DFT results

wurtzite ZnSe in P6_3mc, No. 186, at a (0001) biaxial strain of +2%
functional: HSE06
computed largest E_g near the Fermi energy: 2.259 eV
computed E_gap (HOMO-LUMO): 2.259 eV
measured: unstrained ZnSe (wurtzite, P63mc): band gap 2.8 eV (300 K, direct)

SnO2, film, in (100) orientation,, film thickness ~12 Å
functional: HSE06
E_vac − E_VBM: 9.23 eV

tetragonal Ti2ZrN2O(110) slab in I4mm, No. 107, d_slab = 4.4 Å
functional: PET-OMat-S (machine-learned potential)
surface energy γ: 0.95 J m-2

tetragonal WMgO4(110) slab in I4_1/amd, No. 141, d_slab = 7.1 Å
functional: LDA
E_vac − E_VBM: 7.47 eV

Zn2SeTe in P3m1
functional: PBE0@PBE
computed largest E_g near the Fermi energy: 2.248 eV
computed E_gap (HOMO-LUMO): 2.248 eV
measured: ZnSe0.5Te0.5 (alloy, F-43m): band gap 2.12 eV

orthorhombic InAgOSe in I2_12_12_1, No. 24, Hg_In defect, dopant: Hg, 25%
functional: r²SCAN
near-Fermi-level density of states (DOS, window half-width ≈ 0.4 eV): 0.298 states/eV per atom

rhombohedral ordered Sn0.3Si0.7 in R3m, No. 160, As_Si defect (site 7 of 7), dopant: As, 14.3%
functional: rVV10
near-Fermi-level density of states (DOS, window half-width ≈ 0.4 eV): 0.149 states/eV per atom

W3Mo in R-3m
functional: PBE
cell volume per atom: 16.0 Å^3/atom

HfOS in P213, (001) surface, 5.6 Å film
functional: HSE06@PBE
computed minimum direct energy gap: 3.883 eV

B2 RhAl in Pm-3m
functional: LDA
near-Fermi-level density of states (DOS, window half-width ≈ 0.4 eV): 0.335 states/eV per atom

hexagonal MoW2N3 in P-6m2, No. 187, neutral V_Mo defect, (0001)-oriented, in-plane biaxial strain of +2%, supercell size 24 atoms
functional: LDA
near-Fermi-level density of states (DOS, window half-width ≈ 0.4 eV): 0.460 states/eV per atom

orthorhombic Si3GeSn2 in Imm2, No. 44
functional: PBEsol
frequency of the lowest Γ-point optical mode (negative values denote imaginary frequencies): 56.90 cm^-1

monoclinic ordered Ga0.25Al0.75N(010) slab in Cm, No. 8, d_slab = 7.9 Å
functional: PBE
mean nearest-neighbor separation: 1.859 Å
film thickness t from the outermost nuclear positions: 6.404 Å
shortest interatomic distance: 1.794 Å

orthorhombic ordered Hf0.5Zr0.5O2(100) slab in Cmmm, No. 65, d_slab = 10.2 Å
functional: PBEsol
EA: 4.41 eV

2H beta-GaSe, two-dimensional (2D) nanosheet, 3L
functional: r2SCAN+D3(BJ)
harmonic average of the effective mass of holes over crystal directions: 4.624 m_e

TaNb2 in Fmmm, (001) surface, 14.0 Å film
functional: PET-OMat-S (machine-learned potential)
surface energy γ: 1.92 J m-2

Ti in Fm-3m, (001) surface, 12.3 Å film
functional: PBE
surface energy γ: 1.62 J m-2
measured: Ti (phase not stated): mean surface energy 1.7 J/m² (high temperature, printed temperature unit doubtful)

trigonal BeHgCdTe3(11-20) slab in P3m1, No. 156, d_slab = 4.5 Å
functional: HSE06@PBE
EA: 3.25 eV

orthorhombic ZnMgSSe in I2_12_12_1, No. 24
functional: LAK
remark: doubtful: it includes the strain energy of another functional's geometry
E_mix (ref. Zn2SSe and Mg2SSe, both P-4m2): 7.718 meV/atom

orthorhombic Si2N2O(010) slab in Cmc2_1, No. 36, d_slab = 5.5 Å
functional: PBE
mean nearest-neighbor separation: 1.641 Å
film thickness t from the outermost nuclear positions: 4.249 Å
shortest interatomic distance: 1.616 Å

ReSTe in F-43m, (001) surface, 10.0 Å film
functional: PBEsol
work function φ: 4.67 eV

trigonal AlGa2PAs2(11-20) slab in P3m1, No. 156, d_slab = 6.0 Å
functional: PBEsol
E_vac − E_VBM: 5.28 eV

BiSbSeTe2 in Pm, sheet, 2 layers
functional: r2SCAN+D3(BJ)
remark: doubtful
E_vac − E_VBM: 4.92 eV

GaSBr, As_S defect in a sheet, dopant: As, 12.5%
functional: PBEsol
work function φ: 5.91 eV